Computed values

rev-vdW-DF2//r2SCAN+rVV10 gives the etch step (*Cl)3(*O)(*OH)ZrCl → the surface without it + ZrCl4(g) (ZrCl4 leaving; once the site has reacted with 4 HCl) on bare monoclinic ZrO2(001) (1.07 nm² cell) (remark: not checked against measurements; the surface is metastable, as it has a lower form) a reaction energy (to the separated products) of 2.24 eV. r2SCAN+rVV10//rev-vdW-DF2 gives the elementary step AlH₂(CH₃)* → AlH(CH₃)* + H* on the Al/Cu-terminated θ-CuAl₂(101) surface (remark: this method puts whole depositions too far uphill) a reaction energy (each species adsorbed separately) of -0.26 eV. rev-vdW-DF2//r2SCAN+rVV10 gives the etch step (*Si)2SiCl2 + F(g) → (*Si)SiCl2F + *Si• (F• breaking the Si-Si back bond; once the site has reacted with 1 Cl2) on Si(111) terminated with one Cl per outermost Si atom (periodic surface cell, 1.15 nm² in area) (remark: not checked against measurements; an adsorbed atom starts beneath the surface; includes the strain of a crowded layer) a reaction energy (from the separated reactants to the product, at the best site found) of -5.11 eV. r2SCAN+rVV10//rev-vdW-DF2 predicts that SiF₃N(CH₃)₂_ad → N(CH₃)₂_ad + SiF₃_ad on ZrSi₂(021) (Si-term., c < a < b) (remark: not checked against measurements) has a reaction energy (each species adsorbed separately) of -1.27 eV. rev-vdW-DF2 predicts that the loss of one N atom from adsorbed CH₂N to the Co/Si-terminated CoSi₂(110) surface, leaving CH₂* and N* (remark: not checked against measurements) has a reaction energy (each species adsorbed separately) of -0.22 eV. r2SCAN on r2SCAN+rVV10 geometries predicts that the reaction Sn-O + HF → Sn-F + H-O of one molecule with one Sn-O bond in amorphous phase of ZnSnO₃ (3-bond average, typical sites) (remark: the same calculation in r2SCAN+rVV10 missed its lab check on reaction energies; a learned potential made the glass; the search is unsure in glasses with a metal; many such bonds gave no path; at some sites the attacked bond doesn't fully break; at some sites it includes a lasting rearrangement of the glass) has a reaction energy (from the free gas and the empty glass, negative if favourable) of -0.21 eV. r2SCAN on r2SCAN+rVV10 geometries predicts that the reaction Si-H + HCl → Si-Cl + H2 of one molecule with one Si-H bond in a-Si:H with 10 at.% H (H₁₂Si₁₀₈ model) (cleaving one typical 1.5 Å bond, attacked Si center with r_Si–H = 1.50 Å and r_Si–Si = 2.38/2.39/2.41 Å, leaving H coordinated by 1 Si) (remark: the same calculation in r2SCAN+rVV10 missed its lab check on reaction energies; a learned potential made the glass; some cells of the glass have a lower form) has a reaction energy (from the free gas and the empty glass, with the by-product removed to the gas, negative if favourable) of -0.05 eV. RPBE//rev-vdW-DF2 predicts that the reaction Ru(acac)2(CO)* → Ru(acac)2* + CO* on Al/Ru-terminated RuAl(110) (acac: acetylacetonate) (remark: this method puts whole depositions too far uphill) has a reaction energy (each species adsorbed separately) of -0.51 eV. rev-vdW-DF2 predicts that Al(CH₃)₂Cl(a) → Al(CH₃)₂(a) + Cl(a) on the Al-terminated (100) face of NiAl (remark: this method puts whole depositions too far uphill) has a reaction energy (each species adsorbed separately) of -0.19 eV. optB88-vdW//rev-vdW-DF2 predicts that the reaction Pt(CH2)(CH3)2(Cp)* → Pt(CH3)2(Cp)* + CH2* on Pt(111) (remark: this method puts whole depositions too far uphill; an adsorbate's ring lies on the surface, and has nearly left its metal) has a reaction energy (each species adsorbed separately) of -0.47 eV. HSE06-D3(BJ)//r2SCAN+rVV10 with a ωB97M-V cluster correction predicts that the reaction O-Si(OEt)3* + OH → O-Si(OEt)2(OCHMe)* + H2O (hydrogen abstraction by a radical; following O-H* + Si(OEt)4 → O-Si(OEt)3* + EtOH; the grafted Si is bonded to one O of the surface) on α-cristobalite SiO2(101) with 4.9 single silanols per nm² (1.63 nm² cell) (remark: not checked against measurements) has a reaction energy (from the separated reactants to the separated products) of -0.85 eV, a reaction energy (from the separated reactants to the adsorbed products, before desorption) of -1.49 eV and a desorption energy of the gaseous product of 0.64 eV. HSE06-D3(BJ)//r2SCAN+rVV10 predicts that the reaction O-H* + Zr(NMe2)4 → O-Zr(NMe2)3* + HNMe2 (first ligand exchange) on hydroxylated anatase TiO2(001), with 4.7 terminal OH per nm² (1.28 nm² cell) (remark: not checked against measurements) has a reaction energy (from the separated reactants to the separated products, at the best site found) of -2.00 eV. RPBE//rev-vdW-DF2 predicts that breakdown of W(C₂H₄)Br already adsorbed on tungsten (110) into WBr* and C₂H₄* (remark: this method puts whole depositions too far uphill) has a reaction energy (each species adsorbed separately) of 0.11 eV. RPBE//rev-vdW-DF2 predicts that the formation of SiH₂I* and I* from SiH₂I₂* on the Co/Si-terminated CoSi(100) slab with CO preadsorbed at a surface density of 3.4 nm⁻² (slab area 1.17 × 10⁻¹⁴ cm² per cell) (remark: not checked against measurements; an adsorbed state may be short-lived) has a reaction energy (each species adsorbed separately) of -0.59 eV. RPBE//rev-vdW-DF2 gives the reaction Al(CH3)3* + Ti(CH3)Cl3* → Al(CH3)3Cl* + Ti(CH3)Cl2* on Al-terminated Al3Ti(110) (remark: this method puts whole depositions too far uphill) a reaction energy (each species adsorbed separately) of 0.27 eV. rev-vdW-DF2 predicts that the reaction H₂* → 2 H* on Rh(111) precovered with 2.5 MeCp per nm² (slab area 1.57 × 10⁻¹⁴ cm² per cell) (remark: not checked against measurements; an adsorbed state may be short-lived; only a state on top of the layer, and a chemisorbed one may have been missed; it may split as it lands) has a reaction energy (each species adsorbed separately) of -0.76 eV. r2SCAN+rVV10 gives the etch step (*N)2(*NH)Si(NH2) + HCl(g) → (*N)2SiCl(NH2)···*NH2 (HCl adding across the Si-N back bond (to *NH)) on amorphous Si₃N₄ surface terminated with 4.3 NH₂ and 4.3 NH per nm² (at the Si coordinated before reaction to four N (1.71, 1.71, 1.81, 1.85 Å), 1.16 nm² cell) (remark: not checked against measurements; its edge-sharing tetrahedra may be unusually reactive; one patch of a glass that a learned potential made; one site of one small amorphous model; other bonds change too; the surface is metastable, as it has a lower form) a reaction energy (from the separated reactants to the product) of -2.39 eV. ωB97M-V//r2SCAN+rVV10 predicts that the reaction OH* + MeOH → OMe* + H2O (surface group's replacement) on hydroxylated wurtzite ZnO(0001) with 5.6 bridging OH/nm² (slab model with a 1.08 nm² lateral cell) (remark: not checked against measurements; the polar slab has an unscreened field; the product isn't quite the equation's) has a reaction energy (from the separated reactants to the separated products) of 0.15 eV, a reaction energy (from the separated reactants to the adsorbed products, before desorption) of -1.12 eV and a desorption energy of the gaseous product of 1.27 eV. ωB97M-V//r2SCAN+rVV10 gives the reaction CH3* + H* → CH4(g) (recombinative desorption) at two bonded surface atoms (Ga-CH3 and As-H) on otherwise clean GaAs(110) at ε_∥ = −1.5% (slab model with a 1.31 nm² lateral cell) (remark: not checked against measurements) a reaction energy (to the separated products) of -0.13 eV, a reaction energy (to the adsorbed products, before desorption) of -0.34 eV and a desorption energy of the gaseous product of 0.21 eV. r2SCAN+rVV10 predicts that the reaction OH* + H* → H2O(g) (recombinative desorption) at two neighbouring top atoms (Al-OH and Al-H) on otherwise H-covered AlN(0001) (H on three top atoms in four, 1.00 nm² cell) (remark: not checked against measurements) has a reaction energy (to the separated products) of 4.02 eV, a reaction energy (to the adsorbed products, before desorption) of 2.03 eV and a desorption energy of the gaseous product of 1.99 eV. r2SCAN+rVV10//rev-vdW-DF2 predicts that the reaction CH3CH2CH2CH2* → CH3CH2CH2CH* + H* on Al/Cu-terminated η2-CuAl(001) (axes b < c < a) (remark: not checked against measurements) has a reaction energy (each species adsorbed separately) of 0.72 eV. rev-vdW-DF2 gives the reaction Hf(NH)Br3* → Hf(HBr)NBr2* on Hf/N-terminated HfN(100) (remark: this method puts whole depositions too far uphill) a reaction energy (each species adsorbed separately) of 3.08 eV. RPBE//rev-vdW-DF2 predicts that the bond-breaking step CH₃CH₂OH* → CH₃CH₂O* + hydrogen adatom on ruthenium (0001) with a preadsorbed CO density of 9.8 nm⁻² (slab area 1.02 × 10⁻¹⁴ cm² per cell) (remark: not checked against measurements) has a reaction energy (each species adsorbed separately) of 0.14 eV. r2SCAN on r2SCAN+rVV10 geometries predicts that the reaction Si-O + CH3OH → Si-OCH3 + H-O of one molecule with one Si-O bond in amorphous phase of HfSiO₄ (one site chosen for a low-lying TS, bond length 1.62 Å, attacked Si neighbors: 4 O, leaving O neighbors: 1 Si + 2 Hf, angles to the bond: 93°, 171°) (remark: the same calculation in r2SCAN+rVV10 missed its lab check on reaction energies; a learned potential made the glass; other bonds change too; the search is unsure in glasses with a metal; the attacked bond doesn't fully break) has a reaction energy (from the free gas and the empty glass, negative if favourable) of 0.31 eV. optB88-vdW//rev-vdW-DF2 gives the surface reaction Ti(C₆H₆)₂(NH₃)_ads → Ti(C₆H₆)(NH₃)_ads + C₆H₆_ads at the N/Ti-terminated (100) surface of TiN (remark: this method puts whole depositions too far uphill) a reaction energy (each species adsorbed separately) of -0.83 eV. RPBE//rev-vdW-DF2 gives the reaction Ti(CH3CH(CH3)O)4* → Ti(CH3CH(CH2)O)(CH3CH(CH3)O)3* + H* on Si/Ti-terminated Ti5Si3(0001) (remark: this method puts whole depositions too far uphill; the program warned about an electronic state) a reaction energy (each species adsorbed separately) of -0.53 eV. r2SCAN+rVV10//rev-vdW-DF2 predicts that Al(CH₃CH(CH₂)CH₃)* → Al* + CH₃CH(CH₂)CH₃* on Al-terminated Ni₂Al₃(101̄1) (remark: this method puts whole depositions too far uphill) has a reaction energy (each species adsorbed separately) of -0.20 eV. HSE06-D3(BJ)//r2SCAN+rVV10 predicts that the ligand transfer Cl* + Hdmae → dmae* + HCl (dmae = 2-dimethylaminoethoxide), which hands dmae to a top Hf atom (originally bonded to 4 O and 3 Cl) on chlorinated monoclinic HfO2(-111), with 9.2 Cl per nm² (1.31 nm² cell) (remark: not checked against measurements; a far lower form of the product probably exists; includes the strain of a crowded layer) has a reaction energy (from the separated reactants to the separated products) of -0.60 eV, a reaction energy (from the separated reactants to the adsorbed products, before desorption) of -0.94 eV and a desorption energy of the gaseous product of 0.34 eV. optB88-vdW//rev-vdW-DF2 gives cyclo[CH(SiI₂)CHCHCHCH]* → (Cp)* + SiI₂* on the Si/Ti-terminated C54-TiSi₂(131) surface (axes a < b < c) (remark: not checked against measurements) a reaction energy (each species adsorbed separately) of -0.78 eV. r2SCAN+rVV10 gives the ligand transfer F* + AlCl(CH3)2 → Cl* + AlF(CH3)2, which hands Cl to a top Al atom (originally bonded to 6 F; already with 1 Cl in place of as many F) on α-AlF₃(011̄2) at the hexacoordinated surface site (periodic surface cell, 1.92 nm² in area) (remark: not checked against measurements; the ligand ends on another atom) a reaction energy (from the separated reactants to the separated products) of 0.13 eV. optB88-vdW//rev-vdW-DF2 predicts that the elementary reaction SiHCH₃* → CH₃* + SiH* on the Sc–Si termination of ScSi(010) (indices for a cell with c < a < b) (remark: not checked against measurements) has a reaction energy (each species adsorbed separately) of -0.35 eV. rev-vdW-DF2 gives SiClCH₃* → CH₃* + SiCl* on Si-terminated Mo₅Si₃(110) (remark: not checked against measurements) a reaction energy (each species adsorbed separately) of 0.30 eV.